Calculated properties

At the r2SCAN+rVV10 level, GaSn$_{2}$Bi (Fm$\bar{3}$m) shows a net moment of 0.00 μB per atom. At the derived from AMSET without the carriers' screening of phonons (r2SCAN's bands fitted to HSE06's, with spin-orbit coupling), and from the phonons' Boltzmann equation (r2SCAN+rVV10) level, MgHg$_{2}$Te$_{3}$ (Cc) shows a peak figure of merit with electrons at 600 K for the lattice scaled from 300 K of 0.761. According to r2SCAN, Zn$_{3}$Al$_{2}$Te$_{6}$ (R3) has a density of 5.04 g/cm³, an energy above competing phases of 18 meV/atom and a cohesive energy of 2.85 eV/atom. According to r2SCAN, Ba$_{2}$AuInO$_{4}$ (P4/mmm) has a density of 7.27 g/cm³ and an energy above competing phases of -14 meV/atom.